SevenNet-0 (machine-learned potential) run on MgSnSb2 (R3m), (11-20) facet, 9.3 Å film finished: surface energy = 0.32 J/m2
r2SCAN run on TaNbCN (P3m1), (11-20) surface, 9.0 Å film finished: surface energy = 3.07 J/m2